First-principles data

formula; system; method; remark; E_b = (E_slab + n E_atom − E_cluster/slab)/n [eV]
Nb_6/TaC(100) (clean surface); best structure from the search, no reaction with the substrate; PBEsol; "the same calculation in r2SCAN+rVV10 missed its lab check; the program warned about an electronic state"; 6.84